First-principles data

DFT (r2SCAN) run on (110) TaCrGaO6 surface (space group P4_2nm, no. 102), terminated by 3 O, with Ga2Cr2Ta2O6 beneath finished: surface energy γ = 0.82 J m⁻²
DFT (r2SCAN) run on (0001) AuPd3Mg4 surface (space group R-3m, no. 166), terminated by half a layer of Au, with Mg beneath finished: surface energy γ = 1.17 J m⁻²
r2SCAN+rVV10 run on (110) C8H24Cl4N2Pb surface (space group Cmc2_1, no. 36), terminated by half a layer of H, with H (out of 3 H), H (out of H2Cl), C, C (out of CCl), half a layer of H, H, half a layer of H, half a layer of H, C, Cl (out of CCl), C, H, HCl (out of H2Cl), 2 H (out of 3 H), half a layer of H and Pb beneath finished: surface energy γ = 0.15 J m⁻²
r2SCAN+rVV10 run on (40-1) PdNb2Se6 surface (space group C2/m, no. 12), Se-terminated, with Se, Nb, Se and Pd beneath finished: surface energy γ = 0.32 J m⁻²
DFT (r2SCAN) run on (10-10) InPdTb surface (space group P-62m, no. 189), terminated by half a layer of InPdTb, with In beneath finished: surface energy γ = 1.31 J m⁻²
DFT (r2SCAN) run on (010) Ir2Ba5O10 surface (space group C222_1, no. 20), terminated by Ba (out of Ba3Ir2), with O, 4 O, Ba2Ir2 (out of Ba3Ir2) and 2 O beneath finished: surface energy γ = 0.71 J m⁻²
r2SCAN+U run on FeTi2O2(PO4)2 (space group P21/c), (100) surface, ending in half a plane of Fe over O finished: surface energy γ = 0.99 J m⁻²
r2SCAN+rVV10 run on (001) C2H8Cl2CuN4 surface (space group C2/c, no. 15), NCl-terminated, with Cu beneath finished: surface energy γ = 0.25 J m⁻²
DFT (r2SCAN) run on (001) CoBaS2 surface (space group P-1, no. 2), CoBaS2-terminated, with CoBaS2, pattern: 1 of 2 that end so beneath finished: surface energy γ = 0.58 J m⁻²
DFT (r2SCAN) run on (001) UGeS surface (space group P4/nmm, no. 129), S-terminated, with U beneath finished: surface energy γ = 0.55 J m⁻²
DFT (r2SCAN) run on indium molybdate (In2Mo3O12) (space group Pbcn, no. 60), (010) face, terminated by 4 O, with Mo and 2 Mo beneath finished: surface energy γ = 0.61 J m⁻²
DFT (r2SCAN) run on (001) SnMgTb surface (space group I4/mmm, no. 139), Tb-terminated, with Sn beneath finished: surface energy γ = 0.81 J m⁻²
DFT (r2SCAN) run on (100) TiGe2O6 surface (space group C2/c, no. 15), terminated by half a layer of O, with Ge, half a layer of O and O beneath finished: surface energy γ = 0.71 J m⁻²
r2SCAN+rVV10 run on (010) C16H20CoN14S2 surface (space group P-1, no. 2), terminated by H (out of 3 H), with 2 H (out of H2N2), C (out of CH), C, H (out of CH), 2 N (out of H2N2), 2 H (out of 3 H) and CHN beneath finished: surface energy γ = 0.17 J m⁻²
DFT (r2SCAN) run on La3BO3N2 (space group Pnma), (001) surface, ending in La over O finished: surface energy γ = 1.34 J m⁻²
DFT (r2SCAN) run on (110) HfGe2O6 surface (space group C2/c, no. 15), O-terminated, with O and Hf beneath finished: surface energy γ = 0.94 J m⁻²
DFT (r2SCAN) run on (001) VCu3Ba2S6 surface (space group C2/c, no. 15), Cu-terminated, with S beneath finished: surface energy γ = 0.45 J m⁻²
r2SCAN+rVV10 run on (10-14) GdNaSe2 surface (space group R-3m, no. 166), GdNaSe2-terminated, with GdNaSe2 beneath finished: surface energy γ = 0.55 J m⁻²
DFT (r2SCAN) run on (010) CuAgGeSe3 surface (space group Cc, no. 9), terminated by 2 Se, with CuGe beneath finished: surface energy γ = 0.34 J m⁻²
DFT (r2SCAN) run on (010) brownmillerite-type In2Sr2O5 surface, terminated by half a layer of O, with O beneath finished: surface energy γ = 1.12 J m⁻²
r2SCAN+U run on (111) CoCaTe2O8 surface (space group Cmmm, no. 65), terminated by half a layer of CoO2, with O beneath finished: surface energy γ = 1.03 J m⁻²
r2SCAN+rVV10 run on (10-11) BiY2Sb surface (space group R-3m, no. 166), terminated by half a layer of Sb, with Y beneath finished: surface energy γ = 1.22 J m⁻²
r2SCAN+rVV10 run on (11-20) CdRb4Br6 surface (space group R-3c, no. 167), terminated by 2 Rb, with 2 Br beneath finished: surface energy γ = 0.22 J m⁻²
r2SCAN+rVV10 run on (100) CuAu-ordered copper indium diselenide surface, terminated by half a layer of CuSe, with InSe beneath finished: surface energy γ = 0.67 J m⁻²